DFT results

r2SCAN+rVV10 predicts that I4/mcm W5Si3(101) on P-3m1 CaMg2Sb2(0001) has a shortest interatomic distance across the interface of 2.79 Å and an interface dipole potential of 1.24 eV. r2SCAN+rVV10 predicts that an Au(111)/Si2N2O(010) junction has a shortest interatomic distance across the interface of 2.22 Å and an interface dipole potential of -0.644 eV. r2SCAN+rVV10 predicts that a δ-NbN(100)/PrScO3(100) junction has a shortest interatomic distance across the interface of 2.05 Å and an interface dipole potential of 0.168 eV. r2SCAN+rVV10 gives Pnma PdGe(011) on Pnna BiTaO4(010) a shortest interatomic distance across the interface of 1.81 Å and an interface dipole potential of 1.53 eV. r2SCAN+rVV10 predicts that a NiAs(10-10)/CaS(100) junction has a shortest interatomic distance across the interface of 2.57 Å and an interface dipole potential of 1.02 eV. r2SCAN+rVV10 predicts that a TaNi3(001)/Ge2Sb2Te5(0001) junction has a shortest interatomic distance across the interface of 2.39 Å and an interface dipole potential of 0.503 eV. r2SCAN+rVV10 gives a RuB2(001)/Si2CN4(100) junction a shortest interatomic distance across the interface of 2.07 Å and an interface dipole potential of -1.97 eV. r2SCAN+rVV10 gives a hexagonal C(0001)/YVO4(100) junction a shortest interatomic distance across the interface of 2.78 Å and an interface dipole potential of -0.394 eV.